Computed values

According to r2SCAN, an O atom (bonded to 1 Ga and 2 Zn at 1.83 to 2.02 Å) in InGaZnO₄ with an amorphous structure (defect-free, quenched sample 8) (remark: such values missed their lab check; a learned potential made the glass) has a quadrupole coupling C_Q of ¹⁷O of 5.23 MHz and a field-gradient asymmetry η of 0.47.